Simulation summary

Formula  Case  Method  Largest ∠Cl–Sc–O [°]
gaseous ScCl3(OH2)⁻  doublet, anion of: aquatrichloroscandium  ωB97X-D3(BJ)  146